OFR2 gives Hf-site Na (NaHf) in hexagonal HfB2 (substituted fraction x = 1/8) a density of states within about 0.4 eV of the Fermi level of 0.136 states/eV per atom.
PBEsol predicts that Hf2ZrTiPd4Ge8 (I4mm) has an energy of formation of -0.60 eV per atom.
optPBE-vdW predicts that a neutral vacancy on the O sublattice (VO) (2-fold site) in a sheet of Mo2WO8 (vs. pure elements, 33 atoms/cell) (remark: doubtful: it includes the strain energy of another functional's geometry) has a defect formation energy of 4.61 eV.
EV93 predicts that Sc-site Ca (CaSc) (site 2 of 4) in Sc4Sr3O9 (R3, No. 146) (substituted fraction x = 1/8) has a calculated widest gap near the Fermi level of 4.021 eV and a calculated gap between filled and empty levels of 0.000 eV.
PBEsol predicts that Rb2MnHgCl6 (Fm-3m) (remark: not the ground state) has a lowest optical phonon at the zone centre (negative if imaginary) of -42.72 cm⁻¹.
r2SCAN+D3(BJ)-ATM gives a neutral vacancy on the Pt sublattice (VPt) (site 2 of 2) in Pt4RhTa5 (P4/mmm, No. 123) (40-atom host supercell) a density of states within about 0.4 eV of the Fermi level of 0.627 states/eV per atom.
r2SCAN gives Al2InP3 (R3, No. 146) a lattice constant a of 6.860 Å and a lattice constant c of 19.56 Å.
r2SCAN+D3(BJ) gives Lu substituting for Ca in CaV2O5 (P21/m) (1 in 4) a substitution energy of -0.37 eV.
PBEsol predicts that S-site Cl (ClS) (site 1 of 2) in ZnHgS2 (Pna2_1, No. 33) (substituted fraction x = 1/16) has a substitution energy of 0.40 eV.
r2SCAN+rVV10 predicts that Zn-site Pt (PtZn) (site 1 of 2) in 4H-ZnS (substituted fraction x = 1/16) has a substitution energy of 3.31 eV.
r2SCAN+SOC gives Zn2Au3Pd7 (Fmmm, No. 69) a density of states within about 0.4 eV of the Fermi level of 0.657 states/eV per atom.
PBEsol gives a neutral Cu-on-Al antisite (next to 8 Al, 1 Mo and 3 Ta) in TaMoCuAl8 (Cm) (33-atom cell, from the pure elements) a defect formation energy of 0.46 eV.
HSE06 predicts that a (010)-oriented surface of AuBaSbTe3 (P2_1/m, No. 11) (8.9 Å thick film) has an electron affinity of 3.40 eV.
optB86b-vdW gives HfGa2-type Al2Ti a density of states within about 0.4 eV of the Fermi level of 0.460 states/eV per atom.
r2SCAN predicts that O-site N (NO) (site 4 of 8) in TiHfGe2O8 (Cm, No. 8) (substituted fraction x = 1/24) has a net spin moment of the cell of 1 μB and a largest spin moment on one atom of 0.696 μB.
PBEsol gives Ru-site In (InRu) in CsCl-type RuSi (substituted fraction x = 1/16) (remark: doubtful: two programs disagree under PBEsol) a substitution energy of 5.17 eV.
HSE06 predicts that Na substituting for Ca in Sr2CaAu (Cmcm) (1 in 6) has a density of states within about 0.4 eV of the Fermi level of 0.710 states/eV per atom.
PBEsol gives a (10-10)-oriented surface of Sn2CuAu (P-3m1, No. 164) (7.3 Å thick film) a work function of 4.29 eV.
vdW-DF-cx predicts that a neutral vacancy on the Ag sublattice (VAg) in SnAg2Au (P4/mmm, No. 123) (32-atom host supercell) has a density of states within about 0.4 eV of the Fermi level of 0.325 states/eV per atom.
r2SCAN predicts that Cl substituting for O (next to 1 Co, 1 Cu and 2 Ni) in CuCoNiO4 (Imma) (1 in 16) (remark: doubtful: the reference from which the result counts may be unsound) has a substitution energy of 1.63 eV.
r2SCAN gives B-site Si (Si_B) in BaB2VO6 (R-3, No. 148) (substituted fraction x = 1/8) a mean distance from the doped site to its 3 nearest neighbours of 1.663 Å and a change in volume per atom of 3.527 %.
PBEsol predicts that the (100) surface of Ti2Co2Pd (P4/mbm) (13.5 Å film) has a work function of 4.04 eV.
LDA gives the (010) surface of TaNiGe (Pnma) (7.5 Å film) a work function of 4.67 eV.
r2SCAN gives Ga substituting for Cd (next to 3 S and 1 Te) in Mg3Cd3STe5 (P3m1) (1 in 12) (remark: doubtful: the moment doesn't fit the electron count, so bands are partly filled on this k-mesh) a net spin moment of the cell of 0.556 μB and a largest spin moment on one atom of 0.138 μB.
r2SCAN predicts that a (001) film of Ir6NiGa5 (about 13 Å thick ({110} on the underlying cubic axes)) has a calculated band gap of 0.00 eV.
PET-OMat-S (machine-learned potential) gives AlGa3InSb5 (Cm, No. 8) (remark: without LO-TO splitting) a top optical phonon of 301 cm⁻¹.
r2SCAN predicts that O substituting for N (next to 4 Cr, 1 Mo and 1 Ta) in TaMo2CrN2 (P4mm) (1 in 8) has a density of states within about 0.4 eV of the Fermi level of 0.387 states/eV per atom, a spin polarisation near the Fermi level of 27.17 %, a net spin moment of the cell of 8.603 μB and a largest spin moment on one atom of 2.542 μB.
HSE06+D3(BJ) predicts that a nanosheet of ReMoS4 (Pm, No. 6) (number of layers: 2) has a calculated band gap of 0.84 eV.
PBEsol predicts that a (110)-oriented surface of Ga2RhSc3 (P4/mmm, No. 123) (4.6 Å thick film) has a density of states within about 0.2 eV of the Fermi level of 1.061 states/eV per atom.
PBEsol predicts that Na-site Rb (RbNa) in Na2K2SeTe (P4mm, No. 99) (substituted fraction x = 1/8) has a substitution energy of 0.62 eV.
PBEsol predicts that a (010)-oriented surface of Pb5SSe2Te2 (C2/m, No. 12) (4.4 Å thick film) has an electron affinity of 3.39 eV.
PBEsol predicts that In-site Ni (NiIn) in a sheet of GaInTe2 (substituted fraction x = 1/9) (remark: doubtful: the moment doesn't fit the electron count, so bands are partly filled on this k-mesh) has a net spin moment of the cell of 1.476 μB and a largest spin moment on one atom of 0.600 μB.